HSEsol run on Ta4TeSe7 (space group P3m1) (remark: doubtful: it includes the strain energy of another functional's geometry) finished: ΔH_mix relative to TaSe2 (P-3m1) and TaTe2 (P-3m1) = 5.930 meV per atom